Calculated properties

Mg₂BaLi₂GeTe₂ (No. 166) by HSE06 => calculated VBM–CBM gap 0.87 eV
Sc₂SeS₂ (No. 71), magnesium incorporated on the scandium sublattice by r²SCAN, against HSE06's band edges => depth of the donor charge transition level from the CBM 2.00 eV, trap depth of the deepest defect level, relative to the nearest band edge 0.23 eV, acceptor charge transition level referenced to the VBM 0.23 eV
Ca12Al14O33 (I-4), (130) surface by r2SCAN => specific surface energy 1.19 J/m2
Na3AlTe3 (P21/c) by HSE06 => calculated VBM–CBM gap 2.87 eV
KSrIr3Si3 (P4/nmm) by r²SCAN+rVV10 => crystal density 8.35 g/cm^3, cohesive energy (E_coh) 5.77 eV atom⁻¹, total DOS at the Fermi energy 0.24 per eV per atom
iridium (Ir) (No. 8) by r2SCAN => crystal density 19.44 g/cm^3, ΔE vs. competing phases 340 meV per atom, cohesive energy (E_coh) 6.78 eV atom⁻¹, total DOS at the Fermi energy 0.98 per eV per atom; vs expt.: Ir (Fm-3m): density 22420 kg/m³ (at STP); Ir (fcc, Fm-3m): cohesive energy 160 kcal/mol (heat of sublimation)
Sn₃Sc₂Br₁₂ (No. 11) by r²SCAN+rVV10 => crystal density 4.29 g/cm^3, ΔE vs. competing phases 35 meV per atom, cohesive energy (E_coh) 3.48 eV atom⁻¹
Zr₄TlO₂N₃ (No. 166) by r2SCAN => crystal density 7.53 g/cm^3, cohesive energy (E_coh) 6.63 eV atom⁻¹, total DOS at the Fermi energy 0.323 per eV per atom
CsAsO₃ (No. 57) by HSE06 => calculated minimum direct band gap 5.15 eV
Ta2C (P63mc) by r2SCAN => crystal density 14.97 g/cm^3, ΔE vs. competing phases 29 meV per atom, cohesive energy (E_coh) 8.51 eV atom⁻¹, total DOS at the Fermi energy 0.24 per eV per atom; vs expt.: Ta2C (hexagonal): cohesive energy 8.58 eV per atom (atomization energy from thermochemical data at 298 K); Ta2C (phase not stated): density 15.1 g/cm³ (298 K, specific gravity relative to water)
KGdSnO4 (P-421m) by r2SCAN => bulk elastic modulus 94 GPa
NbHfBC (No. 63) by r2SCAN => bulk elastic modulus 252 GPa
IrGa₅Si₃O₁₅ (001) (No. 2) by r2SCAN => specific surface energy 0.76 J/m2
Nb₄TaC₅ (010) (No. 71) by r2SCAN => specific surface energy 1.59 J/m2
GaCuBaNa₂Si₃ (No. 31) by r2SCAN => shear modulus 24 GPa, E 59 GPa
Na2CdSnSe4 (I-4) by r²SCAN+rVV10 => shear modulus 5 GPa, E 14 GPa